Crystal  Space group  Case  Method  Theoretical band gap [eV]
CsKS  R-3m  fixed CsRbS cell  HSE  2.9
Ba<sub>3</sub>Ti<sub>2</sub>O<sub>7</sub>  Fmm2  pressurized to 7.5 GPa  rev-vdW-DF2  1.9
V<sub>5</sub>Pd  Cmmm  uniaxial strain ∥ [001]: -1.5%  MS-B86bl  0.0
In4AsP3  Pm-3m  +2% uniaxial strain along [110], other dimensions held  r²SCAN+D3(BJ)  0.0